Computed values

According to DFT (PBE), FeAlGaF₉ [P3m1] (remark: doubtful: the cell and its end members may not have kept one structure) has an energy of mixing ΔE_mix (reference states: FeAl₂F₉ and FeGa₂F₉, both in space group P3̄m1) of 1.823 meV atom⁻¹.